DFT results

WC gives the (11-20) surface of NiFe (R-3m) (7.4 Å film) a net magnetic moment μ of 1.68 μB per atom.

PBEsol gives a (001)-oriented film of CoFe (film thickness ~8 Å, {110}-oriented with respect to the parent cubic axes, Mn in place of the outermost Fe) (remark: doubtful) a net magnetic moment μ of 2.19 μB per atom.